Relaxed structures from a DFT study of interstitial Cu at the Sb core of the 30° Shockley partial in AlSb (F-43m)

They can include metastable forms and reference structures, such as a clean host or a free molecule. Learned potentials proposed many of the starting structures, and made any amorphous part.

The defect in the dipole's cell (Al288CuSb288, charge -2, net moment 1 μB), relaxed in r2SCAN:
577
Lattice="23.3494 -21.4254 1.0394 22.1577 21.4254 -0.9375 0 0 17.4789" pbc="T T T"
Sb 13.636 10.277 -0.378
Al 31.313 11.148 -0.372
Al 13.652 7.589 -0.311
Al 28.841 7.557 -0.253
Sb 28.807 10.228 -0.267
Al 16.174 11.147 -0.253
Sb 18.75 6.684 -0.199
Sb 26.327 6.664 -0.185
Al 21.276 7.562 -0.173
Sb 21.244 10.237 -0.192
Al 23.769 11.123 -0.197
Sb 16.19 13.826 -0.23
Sb 23.768 13.798 -0.163
Al 18.728 14.704 -0.16
Al 26.289 14.694 -0.215
Sb 23.888 3.097 -0.089
Al 18.819 4.008 -0.125
Al 26.398 3.992 -0.121
Sb 18.785 17.379 -0.069
Sb 26.317 17.366 -0.142
Al 24.012 0.423 0.034
Al 21.324 18.28 -0.049
Al 14.093 -3.127 0.206
Sb 11.604 -4.046 0.306
Al 29.266 -3.128 0.259
Sb 31.915 -7.563 0.444
Al 11.648 -6.71 0.391
Sb 34.463 -3.909 0.42
Al 34.446 -6.612 0.536
Sb 9.148 -7.626 0.58
Al 6.674 -3.149 0.682
Al 37.024 -3.061 0.909
Sb 6.759 -0.487 1.048
Al 4.319 0.481 1.017
Sb 44.876 -0.467 1.197
Al 42.388 0.449 1.247
Sb 37.191 -0.401 1.361
Sb 4.67 3.134 1.378
Al 7.251 3.993 1.623
Al 37.588 4.089 1.611
Sb 7.272 6.677 1.621
Sb 37.627 6.753 1.64
Sb 35.082 3.258 1.801
Al 9.82 7.552 1.761
Al 32.601 7.611 1.777
Sb 32.584 10.266 1.781
Al 12.355 11.178 1.784
Sb 12.48 3.107 1.91
Sb 14.937 6.696 1.898
Sb 30.107 6.671 1.922
Sb 17.444 10.253 1.943
Al 27.543 11.113 1.927
Al 14.999 4.016 1.992
Al 30.168 3.997 1.997
Sb 22.543 6.665 2.018
Al 17.468 7.575 1.974
Al 25.062 7.551 2
Sb 25.026 10.223 1.983
Al 19.976 11.132 1.991
Sb 19.985 13.809 2.025
Sb 27.53 13.78 1.953
Al 22.516 14.699 2.033
Sb 32.738 -0.458 2.115
Sb 20.095 3.11 2.077
Sb 27.663 3.097 2.067
Al 22.613 3.991 2.084
Sb 22.564 17.375 2.12
Al 25.095 18.282 2.075
Sb 10.281 -0.496 2.176
Sb 25.301 -0.474 2.221
Sb 17.729 -0.449 2.22
Al 20.234 0.437 2.211
Al 27.811 0.424 2.182
Al 12.732 0.453 2.217
Sb 20.416 -18.296 2.407
Al 22.947 -17.403 2.396
Sb 20.47 -7.578 2.449
Sb 15.353 -4.019 2.399
Sb 22.925 -4.027 2.367
Al 17.856 -3.122 2.35
Al 25.448 -3.146 2.385
Sb 23.012 -14.725 2.47
Al 25.55 -13.85 2.512
Al 17.985 -13.801 2.502
Sb 25.563 -11.169 2.518
Sb 17.982 -11.129 2.513
Al 20.502 -10.252 2.485
Sb 28.081 -7.613 2.534
Al 15.415 -6.689 2.483
Al 22.993 -6.702 2.454
Sb 30.562 -4.021 2.488
Al 10.349 -3.152 2.493
Al 33.087 -3.081 2.535
Al 12.937 -10.256 2.599
Al 28.101 -10.297 2.602
Sb 12.909 -7.591 2.571
Al 30.608 -6.699 2.604
Al 35.051 0.719 2.611
Sb 33.179 -11.176 2.731
Sb 35.718 -7.551 2.754
Al 7.892 -6.769 2.785
Sb 7.891 -4.122 2.806
Al 38.267 -6.696 2.984
Sb 38.319 -4.018 3.069
Al 40.881 -3.142 3.165
Sb 3.139 -0.465 3.23
Al 8.047 0.348 3.329
Al 0.632 0.44 3.308
Sb 41.132 -0.472 3.404
Al 38.643 0.405 3.502
Sb 38.812 3.106 3.746
Sb 8.506 3.003 3.792
Al 36.37 7.643 3.837
Al 11.079 3.896 4.031
Al 33.879 4.181 3.996
Sb 11.086 6.608 3.97
Sb 33.84 6.82 3.976
Sb 13.619 10.248 3.991
Al 31.324 11.111 3.987
Al 13.617 7.55 4.058
Al 28.843 7.556 4.112
Sb 28.807 10.223 4.098
Al 16.158 11.136 4.117
Sb 16.174 13.821 4.142
Sb 16.285 3.117 4.203
Sb 31.437 3.103 4.169
Al 18.809 4 4.246
Al 26.394 3.985 4.246
Sb 18.743 6.675 4.17
Sb 26.33 6.658 4.181
Al 21.269 7.553 4.196
Sb 21.237 10.227 4.176
Al 23.761 11.111 4.172
Sb 23.759 13.783 4.205
Al 18.715 14.698 4.213
Al 26.28 14.671 4.157
Sb 26.305 17.338 4.231
Al 31.521 0.407 4.325
Sb 23.884 3.094 4.278
Sb 18.767 17.375 4.31
Al 21.306 18.276 4.32
Sb 13.952 -0.462 4.429
Sb 21.513 -0.461 4.405
Sb 29.023 -0.471 4.41
Al 16.447 0.445 4.389
Al 24.024 0.422 4.393
Sb 19.129 -4.015 4.545
Al 21.644 -3.133 4.536
Sb 24.205 -18.306 4.573
Al 19.161 -17.4 4.606
Al 26.764 -17.431 4.625
Al 19.198 -6.687 4.628
Sb 26.733 -4.044 4.596
Al 14.077 -3.135 4.577
Al 29.255 -3.133 4.637
Sb 19.227 -14.719 4.673
Sb 26.819 -14.748 4.705
Al 21.751 -13.832 4.657
Sb 21.762 -11.154 4.671
Al 24.291 -10.277 4.694
Al 16.718 -10.239 4.702
Sb 16.683 -7.57 4.669
Sb 24.266 -7.599 4.651
Al 26.796 -6.722 4.699
Sb 11.587 -4.044 4.696
Sb 29.383 -11.197 4.809
Sb 14.203 -11.12 4.778
Sb 31.918 -7.568 4.814
Al 11.643 -6.709 4.762
Sb 34.478 -3.911 4.785
Al 29.372 -13.897 4.857
Al 31.911 -10.266 4.894
Sb 9.155 -7.664 4.936
Al 34.45 -6.617 4.903
Al 6.669 -3.208 5.018
Al 35.107 0.719 5.227
Al 37.06 -3.098 5.258
Sb 6.925 -0.612 5.487
Al 4.442 0.39 5.468
Sb 44.82 -0.467 5.554
Al 42.326 0.449 5.632
Sb 37.418 -0.47 5.712
Sb 4.683 3.065 5.773
Al 37.613 4.091 5.945
Al 7.277 3.831 6.016
Sb 7.297 6.558 6.016
Sb 37.635 6.754 5.998
Sb 35.124 3.235 6.125
Al 9.817 7.522 6.132
Al 32.592 7.629 6.189
Sb 32.575 10.283 6.18
Al 12.348 11.167 6.152
Sb 12.418 3.061 6.271
Al 30.158 4.003 6.334
Sb 14.916 6.668 6.264
Sb 30.101 6.678 6.293
Al 17.45 7.555 6.339
Sb 17.433 10.236 6.309
Al 27.534 11.088 6.296
Sb 27.514 13.747 6.323
Sb 20.092 3.106 6.445
Sb 27.656 3.098 6.437
Al 14.95 3.982 6.35
Sb 22.538 6.657 6.386
Al 25.058 7.539 6.366
Sb 25.015 10.207 6.352
Al 19.966 11.116 6.358
Sb 19.976 13.792 6.39
Al 22.505 14.682 6.398
Al 25.071 18.258 6.441
Sb 32.957 -0.397 6.47
Al 12.552 0.383 6.544
Al 22.611 3.985 6.453
Sb 22.546 17.356 6.481
Sb 10.052 -0.582 6.58
Sb 17.728 -0.451 6.582
Sb 25.274 -0.478 6.602
Al 20.235 0.435 6.575
Al 27.771 0.425 6.577
Sb 22.921 -4.029 6.737
Al 17.853 -3.124 6.719
Sb 20.406 -18.298 6.779
Al 22.943 -17.407 6.765
Sb 23.01 -14.727 6.838
Sb 20.468 -7.579 6.819
Al 22.991 -6.703 6.823
Sb 15.349 -4.018 6.768
Al 25.443 -3.149 6.757
Al 25.549 -13.852 6.882
Al 17.989 -13.798 6.866
Sb 25.566 -11.169 6.887
Sb 17.982 -11.128 6.881
Al 20.502 -10.252 6.854
Sb 12.904 -7.591 6.944
Sb 28.092 -7.607 6.903
Al 15.411 -6.688 6.855
Sb 30.588 -4 6.853
Al 10.322 -3.19 6.91
Al 33.118 -3.047 6.893
Al 12.933 -10.254 6.974
Al 28.105 -10.295 6.972
Al 30.62 -6.685 6.972
Sb 33.175 -11.199 7.099
Sb 35.711 -7.559 7.125
Al 7.882 -6.836 7.141
Sb 7.876 -4.212 7.14
Al 38.257 -6.698 7.363
Sb 38.3 -4.015 7.464
Al 40.859 -3.132 7.543
Sb 3.05 -0.486 7.561
Al 0.585 0.449 7.636
Sb 41.046 -0.454 7.811
Al 38.545 0.482 7.954
Sb 38.794 3.158 8.128
Al 36.372 7.619 8.203
Sb 8.618 2.997 8.289
Al 33.875 4.053 8.34
Sb 11.115 6.647 8.348
Sb 33.865 6.723 8.335
Al 11.137 3.954 8.433
Al 13.639 7.571 8.429
Sb 13.628 10.262 8.36
Al 31.308 11.141 8.377
Sb 31.399 3.128 8.528
Sb 18.735 6.67 8.537
Al 28.839 7.551 8.488
Sb 21.228 10.219 8.546
Sb 28.803 10.22 8.474
Al 16.166 11.137 8.485
Al 23.752 11.097 8.542
Sb 16.183 13.817 8.508
Al 26.259 14.64 8.524
Al 31.602 0.465 8.613
Sb 16.27 3.113 8.561
Sb 23.886 3.095 8.648
Al 18.797 3.994 8.608
Al 26.397 3.989 8.618
Sb 26.325 6.66 8.554
Al 21.263 7.545 8.564
Sb 23.74 13.765 8.576
Al 18.721 14.696 8.578
Sb 26.259 17.296 8.598
Sb 13.911 -0.461 8.748
Sb 29.094 -0.461 8.745
Al 16.42 0.439 8.734
Sb 18.776 17.372 8.667
Al 21.312 18.274 8.685
Sb 21.505 -0.463 8.774
Al 8.935 0.345 8.774
Al 24.011 0.422 8.77
Sb 24.203 -18.305 8.941
Sb 19.126 -4.018 8.913
Al 14.076 -3.127 8.945
Al 21.641 -3.135 8.906
Al 19.161 -17.393 8.981
Al 26.767 -17.442 8.993
Sb 19.224 -14.713 9.043
Al 21.751 -13.831 9.026
Sb 21.763 -11.152 9.039
Sb 16.68 -7.578 9.037
Sb 24.269 -7.595 9.019
Al 19.195 -6.69 8.997
Sb 26.741 -4.037 8.962
Al 29.266 -3.129 8.999
Sb 26.818 -14.757 9.068
Sb 14.199 -11.139 9.146
Al 24.292 -10.273 9.061
Al 16.713 -10.248 9.071
Al 11.641 -6.733 9.145
Al 26.801 -6.717 9.065
Sb 11.6 -4.077 9.073
Al 29.377 -13.92 9.212
Sb 29.386 -11.216 9.17
Sb 31.914 -7.576 9.183
Sb 34.462 -3.914 9.159
Al 31.909 -10.275 9.259
Sb 9.136 -7.634 9.333
Al 34.444 -6.619 9.274
Al 6.612 -3.285 9.304
Al 37.023 -3.065 9.647
Sb 6.667 -0.682 9.632
Al 4.305 0.427 9.761
Sb 44.849 -0.471 9.911
Al 42.37 0.449 9.973
Sb 37.193 -0.404 10.1
Sb 4.69 3.078 10.143
Al 37.587 4.087 10.349
Al 7.287 3.877 10.415
Sb 7.291 6.591 10.396
Sb 37.626 6.751 10.379
Sb 35.081 3.255 10.541
Al 9.822 7.535 10.506
Al 32.599 7.616 10.523
Sb 32.579 10.272 10.534
Al 12.352 11.172 10.522
Sb 14.935 6.69 10.637
Sb 12.474 3.096 10.66
Al 14.993 4.009 10.73
Al 30.168 3.998 10.738
Sb 30.106 6.672 10.665
Al 25.06 7.547 10.739
Al 17.466 7.57 10.712
Sb 17.44 10.248 10.683
Sb 25.022 10.217 10.723
Al 19.971 11.126 10.73
Al 27.541 11.106 10.668
Sb 27.521 13.771 10.697
Sb 20.09 3.108 10.809
Sb 27.663 3.098 10.808
Al 22.61 3.988 10.82
Sb 22.54 6.661 10.755
Sb 19.976 13.802 10.764
Al 22.504 14.688 10.772
Al 25.07 18.263 10.812
Sb 17.722 -0.45 10.931
Sb 32.74 -0.459 10.855
Al 20.229 0.436 10.936
Al 27.811 0.425 10.921
Sb 22.543 17.364 10.858
Sb 10.225 -0.485 11.007
Sb 25.301 -0.472 10.958
Al 12.709 0.43 10.96
Sb 20.413 -18.298 11.145
Al 22.945 -17.404 11.133
Sb 15.35 -4.018 11.133
Sb 22.925 -4.025 11.104
Al 17.854 -3.121 11.087
Al 25.448 -3.144 11.123
Sb 23.011 -14.726 11.206
Al 25.549 -13.852 11.244
Al 17.983 -13.801 11.239
Al 20.501 -10.251 11.222
Sb 20.469 -7.578 11.187
Al 15.413 -6.689 11.222
Al 22.992 -6.7 11.19
Sb 30.563 -4.023 11.226
Al 10.327 -3.154 11.232
Sb 25.563 -11.171 11.253
Sb 17.981 -11.13 11.251
Al 12.937 -10.265 11.344
Al 28.104 -10.307 11.332
Sb 12.911 -7.603 11.318
Sb 28.083 -7.62 11.269
Al 30.608 -6.702 11.341
Al 33.088 -3.083 11.274
Al 35.054 0.715 11.352
Sb 33.177 -11.189 11.471
Sb 35.716 -7.556 11.492
Al 7.877 -6.763 11.541
Sb 7.847 -4.098 11.511
Al 38.265 -6.699 11.723
Sb 38.319 -4.02 11.809
Al 40.881 -3.143 11.905
Sb 3.048 -0.48 11.93
Al 0.574 0.446 12.025
Cu 7.129 -1.183 12.059
Sb 41.136 -0.473 12.143
Al 38.645 0.403 12.241
Sb 38.81 3.105 12.484
Al 36.372 7.638 12.578
Sb 8.622 3.032 12.668
Al 33.88 4.179 12.735
Sb 11.12 6.656 12.72
Sb 33.842 6.817 12.716
Sb 13.631 10.27 12.732
Al 31.318 11.135 12.738
Al 11.156 3.964 12.808
Al 13.646 7.58 12.8
Sb 28.807 10.23 12.843
Sb 16.299 3.124 12.939
Sb 31.437 3.103 12.909
Sb 18.749 6.68 12.909
Sb 26.33 6.662 12.922
Al 21.274 7.556 12.935
Al 28.843 7.561 12.854
Sb 21.239 10.23 12.915
Al 16.169 11.149 12.858
Al 23.762 11.112 12.912
Sb 16.179 13.831 12.883
Sb 23.755 13.783 12.946
Al 26.273 14.669 12.898
Sb 23.883 3.097 13.015
Al 18.819 4.005 12.982
Al 26.394 3.988 12.985
Al 18.72 14.704 12.954
Sb 26.282 17.333 12.97
Sb 14.005 -0.457 13.145
Sb 21.51 -0.459 13.135
Sb 29.023 -0.47 13.149
Al 8.846 0.382 13.137
Al 24.022 0.424 13.128
Al 31.522 0.407 13.065
Al 16.488 0.452 13.113
Sb 18.769 17.38 13.052
Al 21.308 18.28 13.065
Sb 24.199 -18.304 13.312
Al 19.158 -17.4 13.343
Sb 19.13 -4.013 13.281
Sb 26.732 -4.042 13.332
Al 14.085 -3.129 13.314
Al 21.645 -3.131 13.273
Al 26.761 -17.427 13.357
Sb 19.225 -14.719 13.41
Sb 26.814 -14.743 13.436
Al 21.748 -13.831 13.392
Sb 21.76 -11.152 13.407
Al 24.289 -10.273 13.427
Al 16.72 -10.239 13.441
Sb 16.685 -7.57 13.406
Sb 24.265 -7.596 13.387
Al 19.2 -6.685 13.366
Al 26.796 -6.719 13.43
Sb 11.59 -4.047 13.417
Al 29.255 -3.133 13.375
Sb 29.384 -11.197 13.541
Sb 14.207 -11.125 13.52
Al 11.643 -6.713 13.502
Sb 34.48 -3.909 13.524
Al 29.37 -13.897 13.589
Al 31.911 -10.264 13.63
Sb 31.919 -7.567 13.552
Al 34.451 -6.615 13.642
Sb 9.144 -7.63 13.698
Al 6.617 -3.166 13.768
Al 37.063 -3.097 13.998
Al 35.112 0.716 13.968
Al 4.325 0.445 14.11
Sb 44.819 -0.463 14.304
Al 42.325 0.448 14.377
Sb 6.707 -0.587 14.486
Sb 37.425 -0.47 14.454
Sb 4.684 3.101 14.504
Al 37.615 4.089 14.685
Sb 37.638 6.752 14.739
Al 7.285 3.9 14.79
Sb 7.29 6.611 14.764
Sb 35.126 3.233 14.864
Al 9.823 7.548 14.874
Al 32.594 7.629 14.926
Sb 32.579 10.284 14.916
Al 12.354 11.179 14.892
Sb 12.492 3.108 15.031
Sb 14.944 6.699 15.006
Sb 30.102 6.679 15.033
Sb 17.447 10.254 15.05
Al 27.546 11.116 15.039
Al 15.008 4.019 15.099
Al 30.157 4.004 15.074
Sb 22.546 6.667 15.126
Al 17.474 7.577 15.081
Al 25.065 7.553 15.107
Sb 25.027 10.225 15.092
Al 19.979 11.13 15.099
Sb 19.987 13.805 15.132
Sb 27.535 13.783 15.065
Al 22.515 14.696 15.141
Sb 32.959 -0.396 15.21
Sb 20.101 3.113 15.185
Sb 27.655 3.099 15.176
Al 22.618 3.993 15.194
Sb 22.56 17.37 15.226
Al 25.082 18.288 15.184
Sb 10.286 -0.486 15.27
Sb 25.27 -0.477 15.34
Sb 17.748 -0.447 15.319
Al 12.749 0.444 15.312
Al 20.251 0.44 15.313
Al 27.768 0.425 15.316
Sb 20.399 -18.297 15.516
Al 22.933 -17.401 15.499
Sb 15.355 -4.017 15.503
Sb 22.92 -4.028 15.476
Al 17.86 -3.12 15.456
Al 25.443 -3.148 15.495
Sb 23.005 -14.722 15.574
Al 17.991 -13.799 15.606
Al 25.541 -13.841 15.61
Sb 25.562 -11.159 15.62
Sb 17.985 -11.128 15.62
Al 20.504 -10.251 15.593
Sb 20.469 -7.578 15.557
Sb 28.089 -7.595 15.635
Al 15.417 -6.687 15.592
Al 22.992 -6.702 15.562
Sb 30.588 -3.997 15.591
Al 10.339 -3.147 15.602
Al 33.119 -3.045 15.632
Al 12.937 -10.255 15.713
Al 28.099 -10.279 15.696
Sb 12.91 -7.59 15.68
Al 30.62 -6.681 15.708
Sb 33.178 -11.179 15.84
Sb 35.714 -7.549 15.865
Al 7.891 -6.744 15.902
Sb 7.868 -4.09 15.913
Al 38.262 -6.691 16.105
Sb 38.304 -4.01 16.206
Al 40.864 -3.129 16.287
Sb 3.062 -0.452 16.295
Al 0.589 0.454 16.392
Sb 41.056 -0.452 16.562
Al 38.553 0.482 16.7
Sb 38.795 3.158 16.87
Al 36.374 7.62 16.942
Sb 8.635 3.056 17.025
Al 33.877 4.051 17.077
Sb 11.127 6.675 17.085
Sb 33.868 6.72 17.07
Al 11.159 3.987 17.166
Sb 16.298 3.124 17.312
Sb 31.399 3.127 17.267
Al 8.988 0.391 17.398
Al 31.601 0.464 17.351
Sb 13.99 -0.455 17.525
Sb 21.505 -0.461 17.52
Sb 29.093 -0.461 17.483
Al 16.478 0.451 17.489
Al 21.643 -3.134 17.646
Sb 24.192 -18.296 17.674
Al 19.162 -17.393 17.722
Al 26.744 -17.409 17.71
Al 19.197 -6.689 17.737
Sb 19.127 -4.016 17.654
Sb 26.74 -4.036 17.702
Sb 19.226 -14.713 17.784
Sb 26.807 -14.728 17.799
Al 21.752 -13.83 17.767
Sb 21.764 -11.151 17.78
Al 24.294 -10.273 17.801
Al 16.716 -10.248 17.81
Sb 16.683 -7.577 17.777
Sb 24.269 -7.594 17.759
Al 26.801 -6.716 17.805
Al 29.353 -13.855 17.934
Sb 29.376 -11.167 17.901
Sb 14.202 -11.138 17.885
Al 31.911 -10.259 17.999
